Calculated properties

tetragonal strontium titanium oxide (space group I4/mcm), Ir incorporated on the Ti sublattice, charge +1, spin 1, about C1 symmetry, nucleus: Ti with 6 O at 1.86 to 2.11 Å, 3.99 Å from the atom with the most spin, mean of 2 alike by DD-PBE0 on HSE06 geometries (remark: hardly checked against measurements for such a metal; some of the distortion may be the host's own) → ⁴⁷Ti isotropic hyperfine coupling constant 0.54 MHz, dipolar hyperfine constant T for ⁴⁷Ti (A∥ = a_iso + 2T) -0.03 MHz
clean Ru(0001), band of the skeletal bend at CH bonded to two C and Co (mixed with the antisymmetric Co-C stretch of CH bonded to two C and Co; 2 modes per cell) at the reacting site after the step CoCp(CO)2 → Co(C5H5)(CO)* + CO*, 1.0 nm² supercell by r²SCAN+rVV10 (remark: such values missed their lab check in r2SCAN+rVV10; the product may have lower forms) → ν̃_harm of the band's lowest-wavenumber component 590 1/cm, harmonic wavenumber of the highest mode in the band 595 1/cm
amorphous In-Zn mixed oxide with a molar In-to-Zn ratio of 1:3, Zn atom (bonded to 5 O at 2.02 to 2.10 Å), non-defective cell, melt-quench realization 7 by r2SCAN (remark: such values missed their lab check; a learned potential made the glass) → ⁶⁷Zn quadrupole coupling constant (C_Q) 17.3 MHz, ηQ 0.46
bixbyite In2O3 (space group Ia-3), N on O's site next to a vacancy of In, on the In site with 6 O neighbours at a mean 2.19 Å, net spin 1 μB at charge +3 and 0 μB at charge +2 by DD-r²SCAN (remark: it has rearranged away from the named sites; one charge is never the lowest (negative U); the same atoms are lower as another defect) → mass-weighted lattice relaxation ΔQ between the +3 and +2 charge states 3.04 amu^½ Å, largest shift in atomic position between the relaxed +3 and +2 charge states 0.17 Å
the third intermediate in the aqueous cleavage of the Si-N bond of SiF3-NHCH3 (a cluster model of SiCN) by HF, 3 further explicit waters, etchant at 1 mol/L, associative path; at this point: adduct by B3LYP-D4/C-PCM → r(Si–N_leaving) 1.944 Å, length of the new Si-O bond 1.882 Å, ∠(new bond, bond to LG) 87 degrees
amorphous In-Ga-Zn oxide (In:Ga:Zn = 2:3:1), O atom (bonded to 3 In and 1 Ga; 2.51 Å from the defect) at an O vacancy holding two H (charge +2; as one H on metal and a hydroxyl; the missing O was bonded to 1 In and 2 Ga; nearest metals Ga at 1.9 Å, In at 2.1 Å, Ga at 2.5 Å, In at 3.1 Å and Ga at 3.5 Å) by r2SCAN (remark: not checked against measurements; a learned potential made the glass; without the cell's charged background, about 0.2 eV higher per unit of positive charge; with the core hole its sign may differ) → initial-state chemical shift of the O 1s binding energy from its mean in the defect-free film 0.70 eV, O 1s binding energy shift in the initial-state approximation, relative to the same atom without the defect 0.65 eV
vanadium(III) nitride (space group P-6m2), interstitial Ti (Ti_i) diffusion by r2SCAN (remark: not checked against measurements) → energy cost of the true interstitial over the most stable form, where it replaces a host atom on its site 1.02 eV
the aqueous oxidation of the Ge-H bond of GeH2(SiH3)-H (a cluster model of SiGe) by H2SO5, 3 further explicit waters, etchant at 1 mol/L, its parts already together, one-step oxidation by LC-ωPBE-D3(BJ)/SMD//B3LYP-D4 (remark: this method missed its lab check; B3LYP-D4 and ωB97M-V disagree, so the saddle may be misplaced; ωB97M-V's barriers for Ge and SiGe are far above those from measured etch rates) → effective activation Gibbs energy at 25 °C (maximum rise above the lowest preceding minimum, reactants included) 150.6 kJ/mol, log10 of the per-bond transition state theory rate in s⁻¹ at 25 °C with 1 M preformed etchant complex -13.6
the gas-phase reaction Lu(OMe)3 → LuH(OMe)2 + HCHO by transition-state theory on r²SCAN-D4//PBE0-D3(BJ) (remark: not checked against measurements; the saddle lies below the separated products) → common logarithm of the unimolecular rate coefficient in the high-pressure limit (s⁻¹), 200 °C -10.4, common logarithm of the unimolecular rate coefficient in the high-pressure limit (s⁻¹), 300 °C -5.3, common logarithm of the unimolecular rate coefficient in the high-pressure limit (s⁻¹), 400 °C -1.7
amorphous Ga-Zn mixed oxide with a molar Ga-to-Zn ratio of 2:1, O atom (bonded to 1 Ga and 2 Zn; 2.85 Å from the defect) at interstitial H (charge +1; as a hydroxyl; nearest metals Zn at 2.4 Å, Ga at 2.4 Å, Ga at 2.5 Å, Zn at 2.6 Å and Ga at 2.7 Å) by LAK on r²SCAN geometries (remark: such values missed their lab check; a learned potential made the glass; the sign means little, as η is near 1) → C_Q(¹⁷O) 3.84 MHz
4H-carborundum (space group P6_3mc), Fe incorporated on the C sublattice, 4H polytype, charge +1 on a k C site, 1 unpaired electron, Fe moved off the lattice site to sit like an interstitial by a vacancy by PBEsol (remark: from a small supercell, whose images affect the defect strongly) → minimum iron–silicon separation within the combined coordination environment of Fe and its starting site 2.10 Å, k_stretch(Fe–Si) for the Si closest to Fe among those adjacent to it or to its initial site 14.8 eV/Å², interatomic distance from Fe to its 2nd nearest Si among the neighbours of Fe and of its original site 2.11 Å, spring constant for stretching between iron and the 2nd closest silicon atom adjacent to it or to its initial position 13.9 eV/Å², iron–silicon separation (3rd closest Si atom neighbouring Fe or its initial position) 2.11 Å, Fe–Si stretching force constant for the 3rd nearest Si among the neighbors of Fe and of its initial site 12.9 eV/Å²
amorphous In-Ga-Zn oxide (In:Ga:Zn = 1:3:6), In atom (bonded to 5 O at 2.05 to 2.17 Å), defect-free, quenched sample 8 by HSE06 on r²SCAN geometries (remark: such values missed their lab check, which had only other elements; a learned potential made the glass) → C_Q (e²qQ/h) of ¹¹⁵In -157 MHz
Al3O3N (amorphous), reaction Al-O + HBr → Al-Br + H-O of one molecule with one Al-O bond, one typical 1.76 Å Al–O bond, bonded neighbours: 2 O and 2 N for the target Al, 3 Al for the outgoing O, whose back-bonds lie at 93° and 137° to the bond by r²SCAN on r²SCAN+rVV10 geometries (remark: not checked against measurements; a learned potential made the glass; other bonds change too; the search is unsure in glasses with a metal) → encounter complex energy relative to the infinitely separated molecule and glass 4.94 eV
InAl3As4 (space group P-43m), I on As's site, an ordered alloy, with the pure elements as reservoirs by HSE06 (remark: not checked against measurements) → formation energy ΔEf with the Fermi level at the center of the bandgap 1.86 eV, stable charge state q at midgap EF 2 e, formation energy at the VBM for charge state +2 -0.29 eV, formation energy at the VBM for charge state 0 3.08 eV
α-PbO2-type TiO2 with 1 Ga for Ti and 1 P for Ti in 8 formula units, lowest arrangement found, stress-free by PBEsol (remark: the same calculation in r2SCAN+rVV10 missed its lab check; these methods wrongly put other TiO2 phases below rutile; the α-PbO2-type cell's phonons weren't tested) → ΔE vs. rutile -2.5 meV per formula unit
the product complex of the gas-phase protolysis TaH2(NH2)Cp2 + NH3 → TaH(NH2)2Cp2 + H2, singlet by ωB97M-V//ωB97X-D3(BJ) (remark: not checked against measurements) → ΔH(298 K) relative to separated reactants 14.7 kJ/mol
bare Ta(110), O atom (in C5O5W; bonded to C, and to 3 Ta of the surface; one of 3 alike) of reacted W(CO)6 (split into C5O5W (on Ta) and CO (on Ta)), coverage 0.81 per nm² by RPBE ΔSCF on r²SCAN+rVV10 geometries (remark: its lab check passed, but had no case like this; other products may be lower) → BE(O 1s) relative to the Fermi edge with single-line experimental calibration 532.06 eV
the gas-phase abstraction Ir(Me-amd)(CO)2 + NH2 → Ir(CH3NC(CH3)NCH2)(CO)2 + NH3, Me-amd: N,N'-dimethylacetamidinate by ωB97X-D3(BJ) → reaction entropy ΔSr (298 K, 1 bar) -16.5 J/(mol K), zero-point energy correction to the reaction enthalpy 8.1 kJ/mol
wurtzite aluminium nitride, Zr incorporated on the Al sublattice adjacent to Zr incorporated on the Al sublattice, global-minimum configuration found for each charge state by HSE06 (remark: not checked against measurements) → formation enthalpy change ΔHf of the defect (q = -1, EF = E_VBM) at -1.5% hydrostatic volumetric strain 375 meV, formation enthalpy change ΔHf of the defect (q = -1, EF = E_VBM) at +1.5% hydrostatic volumetric strain -367 meV, ΔE_form (-2% biaxial strain, (001) plane, q = -1, EF at VBM) 1356 meV, ΔE_form (+2% biaxial strain, (001) plane, q = -1, EF at VBM) -1315 meV, change in defect formation energy at -1% strain under uniaxial stress along [100] for charge state -1, most favorable orientation, Fermi level at the VBM 222 meV, change in defect formation energy at +1% strain under uniaxial stress along [100] for charge state -1, most favorable orientation, Fermi level at the VBM -275 meV
amorphous In-Zn mixed oxide with a molar In-to-Zn ratio of 1:2, Zn atom (bonded to 4 O; 2.94 Å from the defect) at interstitial H (charge +1; as a hydroxyl; nearest metals Zn at 2.3 Å, Zn at 2.5 Å, Zn at 2.5 Å, In at 2.6 Å and Zn at 2.7 Å) by r2SCAN (remark: not checked against measurements; a learned potential made the glass; without the cell's charged background, about 0.2 eV higher per unit of positive charge; with the core hole its sign may differ) → initial-state chemical shift of the Zn 1s binding energy from its mean in the defect-free film -0.45 eV, Zn 1s binding energy shift in the initial-state approximation, relative to the same atom without the defect 0.14 eV
single-atom P on monolayer h-BN by transition-state theory on HSE06//r²SCAN+rVV10 (remark: the same calculation in r2SCAN+rVV10 missed its lab check on barriers; functionals disagree on its spin; the prefactor is assumed, and may be tenfold off; only a scale, as the barrier is under 3 kT) → single-path hopping rate in the most favourable direction at 25 °C 5.5e+12 s⁻¹, single-path hopping rate in the most favourable direction at 100 °C 7.1e+12 s⁻¹, single-path hopping rate in the most favourable direction at 250 °C 1e+13 s⁻¹, single-path hopping rate in the most favourable direction at 400 °C 1.3e+13 s⁻¹
rocksalt MgO with 4 Mg replaced by Be in a supercell of 16 formula units, single quasirandom P1 structure, (001) thin film at a biaxial misfit strain of -1%, pseudocubic lattice parameters a ≤ b by r²SCAN+rVV10 (remark: this method missed its lab check; r2SCAN+rVV10 missed a lab check of how strain shifts anatase's soft mode) → Δε_soft/ε_ion along a 0.10, relative weight of the soft mode in the phonon part of the permittivity (E ∥ b) 0.11
COOH adsorbed on Ir(211) precovered with 1.6 (EtCp) per nm², 1.82 nm² cell by RPBE//rev-vdW-DF2 (remark: the same calculation in rev-vdW-DF2 missed its lab check on clean surfaces; the clean surface's cell may differ in width) → change in E_ads with respect to the pristine surface (positive = less strongly bound) 0.09 eV
hydroxylated α-Al2O3(0001) surface with 15.3 bridging OH groups per nm², Ni atom (in C5H5Ni; bonded to 5 C, and to 3 O of the surface) of the adsorbed product of the step O-H* + NiCp2 → O-Ni(C5H5)* + CpH, at a coverage of 0.73/nm² by r²SCAN ΔSCF on r²SCAN+rVV10 geometries (remark: not checked against measurements; the product may have lower forms; about the mean of a spin-split line; functionals disagree widely; less sure for a transition metal in a compound) → Ni 2p3/2 chemical shift referenced to the nickel atom bonded to 4 C in the free Ni(CO)4 molecule -3.75 eV, initial-state Ni 2p3/2 chemical shift referenced to Ni bonded to 4 C atoms in the free Ni(CO)4 molecule -3.12 eV, final-state relaxation contribution to the Ni 2p3/2 chemical shift from nickel bonded to 4 carbon atoms in the free Ni(CO)4 molecule -0.63 eV
germanium (space group Fd-3m), ordered alloy formed by replacing 1 out of every 16 Ge atoms with Mg, neutral Ge15Mg supercell, space group F-43m, uniaxial tension along [111], all other stress components relaxed by r2SCAN → ε_trans (⊥ load, ⊥ [1-10]) at ε_axial = +15% -2.6 %, ε_trans (⊥ load, ⊥ [1-10]) at ε_axial = +17.5% -2.8 %, ε_trans (⊥ load, ⊥ [1-10]) at ε_axial = +20% -3.0 %
Ga,V-codoped polar orthorhombic HfO2 (Pca2₁) with 9.38% Ga and 9.38% V on the cation sites, fully relaxed, one Hf26Ga3V3O64 special quasirandom structure (SQS), single-domain, x_1 along the long axis and x_3 along P, with P referenced to fluorite by PBEsol (remark: not checked against measurements) → elastic stiffness C44 69 GPa, elastic stiffness C55 40 GPa, elastic stiffness C66 79 GPa
free-standing (100) ZnO slab (bct, P42/mnm) comprising 6 cation layers, indexed with a = 5.5 Å, b = 5.5 Å, c = 3.3 Å, (2×1) slab, each surface with 2 adsorbed H2O per 36 Å² by r²SCAN on r²SCAN+rVV10 geometries (remark: not checked against measurements; sensitive to the arrangement of H) → absolute vacuum-level difference between the two surfaces 0.00 eV
gas-phase dissociation WCl5(OSiMe3)⁺ → WCl5⁺ + OSiMe3 by ωB97M-V//ωB97X-D3(BJ) (remark: not checked against measurements; the ion is at best metastable) → dissociation energy D_0 2.75 eV
gaseous Ti(OMe)4(AsH3), name: (arsine)tetramethoxotitanium by G0W0@ωB97X-D3(BJ)//ωB97X-D3(BJ) (remark: not checked against measurements) → ionisation energy of occupied level 1, counted from the highest, degenerate levels grouped 9.8 eV, ionisation energy of occupied level 2, counted from the highest, degenerate levels grouped 10.1 eV, ionisation energy of occupied level 3, counted from the highest, degenerate levels grouped 10.2 eV, ionisation energy of occupied level 4, counted from the highest, degenerate levels grouped 10.8 eV, ionisation energy of occupied level 5, counted from the highest, degenerate levels grouped 11.3 eV, ionisation energy of occupied level 6, counted from the highest, degenerate levels grouped 12.8 eV
interstitial B at the Si-terminated CoSi2(111)/Ta-terminated WC-type TaN(0001) coincidence interface, one solute atom per 0.86 nm², with TaN strained -2.2% and -2.2% to fit a 7:12 surface-cell match at 10.9° rotation by RPBE (remark: the same calculation in r2SCAN missed its lab check; an idealized interface, with no sites tried inside the TaN; it's nearly two separate defects in one place; on the faces it's nearly two separate defects; the conductor would break within itself first) → Rice-Wang strengthening energy per solute atom (positive = strengthening, negative = embrittling), solute remaining on the CoSi2 surface 0.47 eV
monoclinic zirconium oxide (space group P2_1/c), Nb incorporated on the Zr sublattice adjacent to an O vacancy, global-minimum configuration found for each charge state by HSE06 (remark: not checked against measurements) → ΔV_rel (q = +1, EF = EV) -5.4 Å³, Ω_rel for q = +1 with EF at the conduction-band minimum -6.0 Å³, slope of defect formation energy vs. (001) biaxial tensile strain, charge state +1, Fermi level at VBM 111 meV/%, linear coefficient of E_f(ε) for uniaxial stress in the [100] direction, ε > 0 in tension, charge state +1, εF at the VBM 58 meV/%
HfSiO4 (space group I41/amd), Ti on Hf's site, charge +1, spin 1/2, about C1 symmetry, nucleus: Hf with 8 O at 2.06 to 2.32 Å, 2.13 Å from the atom with the most spin by HSE06 (remark: the isotropic part lacks core polarization) → smallest-magnitude principal value of the ¹⁷⁷Hf hyperfine tensor -17.0 MHz, ¹⁷⁷Hf A-tensor eigenvalue of intermediate magnitude -18.1 MHz, largest-magnitude principal value of the ¹⁷⁷Hf hyperfine tensor -19.5 MHz